Simulation summary

PBEsol ΔSCF on r2SCAN+rVV10 geometries predicts that a surface Ni atom (bonded to 5 Si, and to Ti of the adsorbate; 0.1 Å below the adsorbate-free surface's top heavy atom) beside reacted TiBr4 (split into Br3Ti (on Ni and Si) and Br (on Si)) on pristine (010) facet of Pnma NiSi (smallest lattice constant b) (adsorption density 0.89 nm⁻²) (remark: its lab check passed, but had no case like this; the thin slab distorts; the surface is metastable, as it has a lower form; its calibration, in a metal, may not carry over; other products may be lower) has an E_B(Ni 2p3/2) (E_F = 0, calibrated to one experimental line) of 853.38 eV.